Computed values

formula, space group, system, theory, remark, result
lime (CaO), -, -, GLLB-SC, -, hole effective mass (harmonic mean over directions) 1.117 mₑ
PbSnS2, "Amm2, orthorhombic", -, r2SCAN+rVV10, -, hole effective mass (harmonic mean over directions) 0.213 mₑ
CS2, P42/mnm, at 2 GPa, r2SCAN+D3(BJ), doubtful, hole effective mass (harmonic mean over directions) 0.778 mₑ
CSe2, "P4_2/mnm, tetragonal", at 2 GPa, LDA+SOC, doubtful, hole effective mass (harmonic mean over directions) 0.567 mₑ
HBr phase III, -, "biaxial ε_∥ = +1.2%, (001) plane", PBEsol+D3(BJ), -, hole effective mass (harmonic mean over directions) 1.294 mₑ
C3H9ClSi, "P2_1/m, monoclinic", -, MGGAC, doubtful, hole effective mass (harmonic mean over directions) 2.238 mₑ
NiAg2Mn2O6, R3, at 6 GPa, DFT-PBEsol, doubtful, hole effective mass (harmonic mean over directions) 3.321 mₑ
C8H4P2, "P2_1/c, monoclinic", -, TASK, -, hole effective mass (harmonic mean over directions) 1.887 mₑ
Sc2H2FBr3, "P3m1, trigonal", -, rev-vdW-DF2, doubtful: two programs disagree under rev-vdW-DF2, hole effective mass (harmonic mean over directions) 1.460 mₑ
TeO2, "C2/c, monoclinic", -, revTPSS, -, hole effective mass (harmonic mean over directions) 0.995 mₑ
LaCrO3, R-3c, -3% biaxial strain in the (10-10) plane, mBJ, doubtful, hole effective mass (harmonic mean over directions) 4.667 mₑ
C18H16Cl2N4Pd, "P-1, triclinic", at 1.5 GPa, DFT (r2SCAN), doubtful, hole effective mass (harmonic mean over directions) 5.726 mₑ
ordered SnSe1.25S0.75, "Pm, monoclinic", -, rev-vdW-DF2, -, hole effective mass (harmonic mean over directions) 0.573 mₑ
Pb2BiTaO6, Pmm2, -, DFT (r2SCAN), doubtful, hole effective mass (harmonic mean over directions) 1.498 mₑ
C10H8Br2F2N2Pd, P-1, at 1 GPa, DFT (LDA), doubtful, hole effective mass (harmonic mean over directions) 2.401 mₑ
In2Ge2O5, "P-3m1, trigonal", -, r2SCAN+rVV10, -, hole effective mass (harmonic mean over directions) 1.199 mₑ; median ħω of optical transitions 4.554 eV